Calculated properties

NaScV<sub>2</sub>O<sub>7</sub> (C2, #5); r2SCAN; electrons per atom (filled shells, Sc 3d): 1.1; band centre from the valence band top (filled shells, Sc 3d): -2.44 eV; electrons per atom (filled shells, V 3d): 2.9; band centre from the valence band top (filled shells, V 3d): -2.93 eV; electrons per atom (filled shells, O 2p): 4.8; band centre from the valence band top (filled shells, O 2p): -1.83 eV
Hf4ZnAlC2 (P-6m2); r2SCAN; electrons per atom (filled shells, Hf 5d): 3.0; band centre from the Fermi level (filled shells, Hf 5d): -2.55 eV; electrons per atom (filled shells, Zn 3d): 9.9; band centre from the Fermi level (filled shells, Zn 3d): -6.81 eV; electrons per atom (filled shells, Al 3p): 2.3; band centre from the Fermi level (filled shells, Al 3p): -2.23 eV
Na<sub>2</sub>LiMgH<sub>5</sub> (Cmc2<sub>1</sub>, #36); r2SCAN; electrons per atom (filled shells, H 1s): 1.6; band centre from the valence band top (filled shells, H 1s): -1.97 eV
RuCuZnGa (F-43m); r2SCAN; electrons per atom (filled shells, Ga 4s): 1.2; band centre from the Fermi level (filled shells, Ga 4s): -7.80 eV; electrons per atom (filled shells, Ga 4p): 2.6; band centre from the Fermi level (filled shells, Ga 4p): -4.33 eV